## MgScAu2, (110) film, about 9 Å thick
DFT-PBEsol results
a-axis lattice constant: 4.670 Å
lattice parameter b: 6.604 Å
average nearest-neighbor distance: 2.800 Å
thickness d from the bottommost to the topmost atom: 7.037 Å